Formula & Symmetry & System & Method & Density of states within about 0.4 eV of the Fermi level [states/eV per atom] \\
\hline
trigonal Hf$_4$TaSe$_{10}$ & P$\bar{3}$m1 & Cl$_{\mathrm{Se}}$ defect (site 1 of 5), sublattice concentration 1/40 & r2SCAN meta-GGA & 0.247 \\
rhombohedral Sr$_2$Al$_3$Sn & R$\bar{3}$m & Na$_{\mathrm{Sr}}$ defect, sublattice concentration 1/8 & optB88-vdW & 0.427 \\